Simulation summary

We ran DFT-r2SCAN on the (O_C–P_Si) defect complex in β-SiC (3C polytype, charge +1, C3v symmetry, atom: the defect's O, with 3 Si as neighbours) and found that its single-atom spring constant k_max along the stiffest direction with all other atoms clamped is 15.6 eV/Å², its middle eigenvalue of the on-site force-constant matrix with all other atoms held fixed is 14.9 eV/Å² and its on-site force constant along the softest direction (all other atoms fixed) is 11.6 eV/Å².
When the (C_N–Hf_Al) defect complex in wurtzite AlN (charge 0, C3v symmetry, atom: the defect's C, with 3 Al and 1 Hf as neighbours) is calculated with DFT-r2SCAN, the single-atom spring constant k_max along the stiffest direction with all other atoms clamped is 26.3 eV/Å², the middle eigenvalue of the on-site force-constant matrix with all other atoms held fixed is 23.7 eV/Å² and the on-site force constant along the softest direction (all other atoms fixed) is 23.6 eV/Å².
When the (Zr_Y–O_i) defect complex in cubic Y2O3 in Ia-3, #206 (charge -1, C1 symmetry, atom: the defect's O, with 1 Zr, 3 Y and 6 O as neighbours) is calculated with DFT-r2SCAN, the single-atom spring constant k_max along the stiffest direction with all other atoms clamped is 17.9 eV/Å², the middle eigenvalue of the on-site force-constant matrix with all other atoms held fixed is 14.6 eV/Å² and the on-site force constant along the softest direction (all other atoms fixed) is 10.3 eV/Å².